Simulation summary

We ran r²SCAN on amorphous 85TiO2-10GeO2-5SiO2 (mol%) (remark: a learned potential made the glass) and found that its DC dielectric constant is 24.049.

We ran r²SCAN on amorphous Si53B47 oxynitride with 46% N (remark: a learned potential made the glass) and found that its DC dielectric constant is 5.109.

When amorphous As15Ge14Se51Te20 is calculated with r²SCAN (remark: a learned potential made the glass), the DC dielectric constant is 11.303.

We ran r²SCAN on amorphous 75SiO2-18.1Y2O3-6.9Al2O3 (mol%) (remark: a learned potential made the glass) and found that its DC dielectric constant is 9.228.

We ran r²SCAN on a-Ge24Ga12Te64 (remark: a learned potential made the glass) and found that its DC dielectric constant is 22.667.

We ran r²SCAN on amorphous 61Al2O3-39B2O3 (mol%) (remark: a learned potential made the glass) and found that its DC dielectric constant is 6.431.

When a-Al0.78Si0.22O1.447N0.109 is calculated with r²SCAN (remark: a learned potential made the glass), the DC dielectric constant is 7.858.

We ran r²SCAN on amorphous Si0.57B0.43OxNy (N/(N+O) = 0.16) (remark: a learned potential made the glass) and found that its DC dielectric constant is 4.142.

We ran r²SCAN on amorphous 87.6SiO2-12.4B2O3 (mol%) (remark: a learned potential made the glass) and found that its DC dielectric constant is 3.581.

When a-B68H12C11N9 (mass density 2.025 g cm⁻³) is calculated with r²SCAN (remark: a learned potential made the glass), the DC dielectric constant is 11.983.

When a-Si75N25 (mass density 2.448 g cm⁻³) is calculated with r²SCAN (remark: a learned potential made the glass), the DC dielectric constant is 13.182.

We ran r²SCAN on amorphous 50Ta2O5-25.4Nb2O5-24.6HfO2 (mol%) (remark: a learned potential made the glass) and found that its DC dielectric constant is 19.382.